First-principles data

We ran HSEsol on rhombohedral barium nickel oxide Ba₃NiO₄ (R3̄c, #167) and found that its net moment is 0.25 μB/atom.
When rhombohedral Y-Ru-Ni-Ga compound YRu₂NiGa₄ (R3̄m, #166) is calculated with GGA-PBEsol, the bulk modulus is 131 GPa.
We ran MS1 on 2H-GaS (-1.5% uniaxial strain along [11-20]) and found that its mean electron mass is 0.50 m_e.
When Hf2Sn3Se10 (C2/m) is calculated with PET-MAD-S 1.6 (machine-learned potential) (remark: doubtful: it includes the strain energy of another functional's geometry), the energy of formation is -0.83 eV/atom.
We ran SevenNet-l3i5 (machine-learned potential) on orthorhombic Rh-Ru-Al compound Rh₅RuAl₆ (Cmmm, #65) and found that its shear modulus (Hill average) is 64.87 GPa, its Young's modulus (Hill average) is 175.7 GPa, its Poisson's ratio (Hill average) is 0.354, its longitudinal speed of sound in a polycrystal is 6.016 km/s, its transverse speed of sound in a polycrystal is 2.857 km/s and its elastic Debye temperature is 401.5 K.
We ran DFT-LDA on rhombohedral COSe (R3m, #160) and found that its hole mass (harmonic mean over directions) is 1.962 m_e, its shear modulus (Hill average) is 6.27 GPa, its Young's modulus (Hill average) is 15.95 GPa, its elastic constant C11 is 15.59 GPa and its elastic constant C12 is 7.20 GPa.
We ran GGA-PBEsol on tetragonal Fe₅BGe₂ (I4/mcm, #140) (+3% biaxial strain in the (100) plane, other dimensions held) and found that its density of states within about 0.4 eV of the Fermi level is 0.876 states/eV per atom, its spin polarisation near the Fermi level is -60.22 %, its largest spin moment on one atom is 2.071 μB and its mean in-plane stress, positive in tension is 10.26 GPa.
We ran GGA-PBEsol on tetragonal nickel niobium oxide NiNb₂O₆ (P4̄2₁m, #113) (remark: doubtful) and found that its hole mass (harmonic mean over directions) is 4.071 m_e.